{"compound": "amorphous SiO2 with 4.1 OH per nm²", "system": "reaction [C2H3O2]* + Hf(OiPr)4 → OiPr* + [C2H3O2]Hf(OiPr)3 (Hf(OiPr)4 = tetraisopropoxohafnium) at a full inhibitor layer of acetic acid (bound by AcOH + OH* → C2H3O2* + H2O; 3.4 per nm²), less one molecule per cell,, 1.45 nm² cell", "method": "optB88-vdW//r2SCAN+rVV10", "remark": "not checked against measurements; an unconfirmed saddle; one patch of a glass that a learned potential made; the slab has a lower form", "transition-state energy relative to the separated reactants [eV]": -1.20, "activation energy from the adsorbed state [eV]": 0.79}
{"compound": "acetic acid adsorbed on hydroxylated wurtzite ZnO(0001), with 5.6 bridging OH per nm²", "system": "coverage 0.92 per nm², intact", "method": "RPBE-D3//r2SCAN+rVV10", "remark": "not checked against measurements; the slab has an unscreened polarization field; at best metastable, as a reacted form is lower in r2SCAN+rVV10; a bond of the surface opens", "energy of adsorption, negative when adsorption is favorable [eV]": -1.02}
{"compound": "substrate-free ZrO2 film 8 cation layers thick, cut parallel to the (100) plane of the tetragonal P42/nmc crystal", "system": "indexed on a 3.6 × 3.6 × 5.2 Å cell, with 2 H2O taken up on each face per 37 Å² cell", "method": "one-shot HSE06 on r2SCAN+rVV10 orbitals and geometries", "remark": "the same calculation in r2SCAN+rVV10 missed its lab check", "γ_surf (mean of both faces, relative to the crystal and free H2O at 0 K) [J/m^2]": 0.18}
{"compound": "CH3C(O)CHCCH* → CH3CCHCCH* + O* on Mo(321)", "method": "RPBE//rev-vdW-DF2", "intrinsic activation energy of the surface step, from the adsorbed reactant [eV]": 1.04}
{"compound": "an extra Ga atom in amorphous AlN", "system": "Fermi level at mid-gap", "method": "r2SCAN", "remark": "not checked against measurements; a learned potential made the glass", "stable charge state q [e]": 1}
{"compound": "SiO2 on the Si3N4 substrate", "system": "Si atom (bonded to 3 N at 1.76 to 1.82 Å and 1 Si at 2.38 Å; 1.6 Å from the defect's centre; 6.0 Å into the amorphous Si3N4 from the interface) at an N vacancy (charge -1; 4.6 Å into the amorphous Si3N4 from the interface) in a stack", "method": "PBEsol ΔSCF on HSE06 geometries", "remark": "atoms' shifts narrowly missed their lab check; one small model of the interface; the frozen core made Si's shifts 12% too large in test molecules", "ΔEB(Si 2p) relative to the same atom in the defect-free system [eV]": -1.10, "initial-state Si 2p binding energy shift relative to the same atom in the defect-free structure [eV]": -0.67, "ΔEB^final(Si 2p), screening term only, vs. the same atom without the defect [eV]": -0.43}
{"compound": "HfRuSi", "space_group": "Ima2", "system": "r2SCAN structure, axes c < a < b", "method": "r2SCAN with spin–orbit coupling + Boltzmann transport with a constant mean free path", "remark": "the same calculation in r2SCAN missed its lab check; so anisotropic that a polycrystal's value can lie far from the mean", "apparent carrier density 1/(e·abs(⟨RH⟩)) at 295 K [×10²² cm⁻³]": 1.09, "Hall mobility per nanometre of carrier mean free path (T = 295 K) [cm²/(V s)]": 1.88}
{"compound": "reaction Ir(MeCp)(cod)* → Ir(cod)* + (MeCp)* on Ir(211)", "system": "cod: 1,5-cyclooctadiene", "method": "RPBE//rev-vdW-DF2", "intrinsic activation energy of the surface step, from the adsorbed reactant [eV]": 0.30, "energy of the activated complex relative to the reactant in the gas phase [eV]": -0.83}
{"compound": "orthorhombic KAu3Sn3", "space_group": "Pmmn, orthorhombic", "system": "r2SCAN structure, axes a < b < c", "method": "LAK + Boltzmann transport with a constant mean free path", "remark": "the same calculation in r2SCAN missed its lab check", "apparent carrier density 1/(e·abs(⟨RH⟩)) at 295 K [×10²² cm⁻³]": 4.82, "Hall mobility per nanometre of carrier mean free path (T = 295 K) [cm²/(V s)]": 0.627}
{"compound": "gas-phase reaction MoO2Br2 → MoO2Br + Br", "method": "a collision-limit estimate on PBE0-D3(BJ)", "remark": "not checked against measurements", "log10(k∞,max/s⁻¹) at 200 °C": -21.2, "log10(k∞,max/s⁻¹) at 300 °C": -14.5, "log10(k∞,max/s⁻¹) at 400 °C": -9.8}
{"compound": "dissociative ionization of gaseous WCl(OH) to WCl⁺ + OH + 2e⁻ by electron impact", "method": "B2GP-PLYP-D3(BJ)//ωB97X-D3(BJ)", "remark": "not checked against measurements; a ground state's spin is unsure", "0 K thermochemical threshold energy [eV]": 13.11}
{"compound": "perovskite superlattice with SrTiO3 and CaHfO3 layered parallel to the (111) plane", "system": "2 and 2 cation planes in turn, stress-free, space group R3, pseudocubic axes a ≤ b ≤ c", "method": "PBEsol on r2SCAN+rVV10 geometries", "remark": "not checked against measurements", "mean Born effective charge Z*aa of Ti [e]": 6.05, "average Born effective charge of Ti along the b axis [e]": 6.06, "site-averaged BEC of Ti along c [e]": 6.06, "mean Born effective charge Z*aa of Hf [e]": 6.00, "average Born effective charge of Hf along the b axis [e]": 6.00, "site-averaged BEC of Hf along c [e]": 6.00}
{"compound": "gaseous RuFCl2", "system": "name: dichlorofluororuthenium", "method": "B2GP-PLYP-D3(BJ)//ωB97X-D3(BJ)", "remark": "not checked against measurements; an electronic state is unsure; a ground state's spin is unsure", "first adiabatic ionization energy [eV]": 9.63}
{"compound": "a-InGaZnO4 (low density, 5.24 g/cc)", "system": "Zn atom (bonded to 3 O; to 4 O without the defect; 2.99 Å from the defect) at an O vacancy holding one H (charge -1; as H on metal; the missing O was bonded to 2 Ga and 1 Zn; nearest metals Ga at 1.7 Å, Ga at 1.8 Å, Zn at 3.1 Å, Zn at 3.3 Å and In at 3.4 Å)", "method": "HSE06 on r2SCAN geometries", "remark": "such values missed their lab check; a learned potential made the glass; metals trap two of the electrons, and in HSE06 such forms are almost never as stable as charge +1", "⁶⁷Zn C_Q [MHz]": 56.0}
{"compound": "4H-SiC", "system": "As_Si-C_i associate, 4H polytype, charge 0, spin 1/2, on the hexagonal site of Si, about Cs symmetry, nucleus: C with 1 C at 1.40 Å and 3 Si at 1.83 to 1.88 Å, 1.4 Å from the atom with the most spin", "method": "DD-PBE0 on HSE06 geometries", "A_iso(¹³C) [MHz]": -4.79, "b(¹³C) (where A∥ = a + 2b) [MHz]": 12.9, "N↑ − N↓ in the atom's Voronoi cell [electrons]": 0.131}
{"compound": "amorphous indium gallium zinc oxide with an atomic ratio of In:Ga:Zn = 3:2:1", "system": "In atom (bonded to 5 O; 3.15 Å from the defect) at interstitial H (charge -1; as H on metal; nearest metals Zn at 1.8 Å, In at 1.9 Å, Ga at 2.9 Å, Zn at 3.1 Å and In at 3.1 Å)", "method": "LAK on r2SCAN geometries", "remark": "such values missed their lab check, which had only other elements; a learned potential made the glass; usually not the lowest form at this charge", "¹¹⁵In nuclear quadrupole coupling constant (C_Q) [MHz]": 204}